{"formula": "potassium zinc titanium oxide K₂ZnTiO₄", "sg": "I-4, #82", "xc": "r2SCANh", "magnetization M [μ_B/atom]": 0.00}